First-principles data

Cr₃NiO₆ [Ia3̄, No. 206] was studied in r²SCAN+U, where its atomic volume equals 9.8 Å^3/atom.
Within r²SCAN+rVV10, SnBi₂Se₄ [R3̄m, No. 166] is found to have an atomic volume of 28.4 Å^3/atom.